Computed values

MgY2F8 (C2/m) was studied in PBEsol, where its ΔHf equals -3.96 eV/atom. Neutral Ca_{Cd} in CaPdCd (Pnma, No. 62) (24-atom supercell, referenced to the pure elements) was studied in r2SCAN+D3(BJ), where its formation energy equals 0.38 eV. Within PBEsol, neutral Co_{Ir} in Ta₄IrCo (P4/mcc, No. 124) (24-atom supercell, referenced to the pure elements) is found to have a formation energy of 0.26 eV. The (110) face of RhCoAl₂ (Fm-3m, No. 225) (slab thickness = 12.3 Å) was studied in PBEsol, where its work function φ equals 4.96 eV.